Simulation summary

With r²SCAN+rVV10, we obtain for Fr2SiS4 (C2/m) a mh* along b of 0.69 m₀, a hole effective mass mh* at 2° from [100] of 3.5 m₀ and a valence-band hole effective mass at an angle of 2° to the reciprocal axis c* of 20 m₀. With r²SCAN+rVV10, we obtain for RbNaCuBr4 (P-1) a mh* (12° from b) of 5.2 m₀, a hole eff. mass (11° from [11−1]) of 22 m₀ and a hole eff. mass (19° from [1−11]) of 35 m₀. With r²SCAN+rVV10, we obtain for Gd6BCl12 (R-3) an in-plane (ab) hole effective mass of 1.9 m₀ and a hole effective mass along [001] of 1.9 m₀. With r²SCAN+rVV10, we obtain for Na2LiInBr4 (Cmcm) an effective mass of holes in the a direction of 2.1 m₀, a mh* along b of 3.9 m₀ and a hole effective mass along [001] of 4.9 m₀. Calculations on Ca3Si2As4 (P21/c) with r2SCAN yield a mh* along b of 0.57 m₀, a hole eff. mass (23° from bc-plane normal) of 0.57 m₀ and a valence-band hole effective mass at an angle of 23° to c of 1.2 m₀. With r²SCAN+U, we obtain for NaSnMoF6 (P-31c) an in-plane (ab) hole effective mass of 2.0 m₀ and a hole effective mass along [001] of 1.5 m₀. Calculations on Zn2MgS3 (Cmc21) with r2SCAN yield a mh* along b of 1.4 m₀, a hole effective mass along [001] of 1.4 m₀ and an effective mass of holes in the a direction of 1.5 m₀. Calculations on GaCoSm3S7 (P63) with r2SCAN yield an in-plane (ab) hole effective mass of 13 m₀ and a hole effective mass along [001] of 2.7 m₀. With r²SCAN+rVV10, we obtain for Cs4PoSe (P4/mmm) an in-plane (ab) hole effective mass of 3.8 m₀ and a hole effective mass along [001] of 2.4 m₀. Calculations on RhNiSr2O5 (Cc) with r²SCAN+U yield an effective mass of holes in the a direction of 1.5 m₀ and a mh* along b of 9.0 m₀. With r²SCAN+rVV10, we obtain for C19H15FO2 (P-1) a hole eff. mass (19° from [1−10]) of 14 m₀ and a hole eff. mass (7° from [110]) of 24 m₀. Calculations on AlK3P2 (P-1) with r²SCAN+rVV10 yield a mh* along [1−10] of 1.5 m₀.